When L21 InPd₂Gd is calculated with PBEsol, harmonic, the lowest non-acoustic phonon frequency at Γ using the PBEsol functional (negative values denote imaginary modes) is 73 1/cm, the ω_max(Γ) (PBEsol, no NAC) is 139 1/cm, the min ωph(q) over cell-doubling q (PBEsol, < 0 if imaginary) is 34 1/cm, the PBEsol frequency of the most unstable phonon mode (negative, or 0 if no mode is unstable) is -10 1/cm and the highest phonon frequency calculated with PBEsol is 153 1/cm.